Calculated properties

r2SCAN+rVV10 gives a bilayer of MoSiGeN4 (N-Si-N-Mo-N-Ge-N from the bottom) on MoSi2N4 in AbBcBbA AcCbCcA stacking (stacking sequence read from the bottom up, capital letters denote anions, lattice-matched by strain) (remark: not checked against measurements) a relative stacking energy, referenced to AbBcBbA BaAcAaB of 85.65 meV per unit cell, a distance from the top atomic plane of the lower layer to the bottom atomic plane of the upper layer of 3.483 Å and an electrostatic potential offset between vacuum plateaus (top minus bottom) of -580.6 mV. r2SCAN+rVV10 predicts that a bilayer of WSiGeN4 (N-Si-N-W-N-Ge-N from the bottom) midway between AbBcBbA BaAcAaB and AbBcBbA CbBaBbC stacking (stacking notation starts at the bottom, capitals mark anions) (remark: not checked against measurements) has a relative stacking energy, referenced to AbBcBbA BaAcAaB of 37.98 meV per unit cell, a distance from the top atomic plane of the lower layer to the bottom atomic plane of the upper layer of 3.018 Å and an electrostatic potential offset between vacuum plateaus (top minus bottom) of -1013.1 mV. LDA predicts that a bilayer of MoSiGeN4 (N-Si-N-Mo-N-Ge-N from the bottom) on WSi2N4 midway between AbBcBbA BaAcAaB and AbBcBbA CbBaBbC stacking (stacking sequence read from the bottom up, capital letters denote anions, lattice-matched by strain) (remark: not checked against measurements) has a relative stacking energy, referenced to AbBcBbA BaAcAaB of 36.16 meV per unit cell, a distance from the top atomic plane of the lower layer to the bottom atomic plane of the upper layer of 3.111 Å and an electrostatic potential offset between vacuum plateaus (top minus bottom) of -563.6 mV.